Zn3CdSe3Te (11-20) in P3m1, trigonal, 8.2 Å slab; HSE06; average nearest-neighbour interatomic distance: 2.472 Å; vertical distance between the film's topmost and bottommost nuclei: 7.553 Å; separation of the closest pair of atoms: 2.380 Å
Zn6Cu2Mn (010) in C2/m, monoclinic, 3.8 Å slab; PBEsol (remark: not the ground state); average nearest-neighbour interatomic distance: 2.542 Å; vertical distance between the film's topmost and bottommost nuclei: 2.173 Å; separation of the closest pair of atoms: 2.507 Å
GaNiCoTi (110) in F-43m, cubic, 4.1 Å slab; PBEsol; average nearest-neighbour interatomic distance: 2.312 Å; vertical distance between the film's topmost and bottommost nuclei: 2.245 Å; separation of the closest pair of atoms: 2.231 Å
GaScMg, (110) thin film, ~9 Å thick, outermost Sc replaced by La; PBEsol; average nearest-neighbour interatomic distance: 2.737 Å; separation of the outermost nuclei along the surface normal: 7.702 Å; nearest-neighbour separation between a substitutional atom and the host film: 2.956 Å
platinum (Pt) in I4/mmm, tetragonal, (110) surface plane, 11.9 Å slab; r2SCAN; average nearest-neighbour interatomic distance: 2.712 Å; vertical distance between the film's topmost and bottommost nuclei: 9.510 Å; separation of the closest pair of atoms: 2.711 Å
MgCdZn2Te4 in P3m1, (11-20) surface, 6.6 Å film; HSE06; average nearest-neighbour interatomic distance: 2.669 Å; vertical distance between the film's topmost and bottommost nuclei: 5.058 Å; separation of the closest pair of atoms: 2.582 Å
RhCaGeSi2 (100) in I4mm, tetragonal, 4.2 Å slab; r2SCAN; average nearest-neighbour interatomic distance: 2.532 Å; vertical distance between the film's topmost and bottommost nuclei: 2.183 Å; separation of the closest pair of atoms: 2.346 Å
Sn4Ni2Ca3 (010) in C2/m, monoclinic, 9.1 Å slab; r2SCAN; average nearest-neighbour interatomic distance: 2.690 Å; vertical distance between the film's topmost and bottommost nuclei: 7.391 Å; separation of the closest pair of atoms: 2.426 Å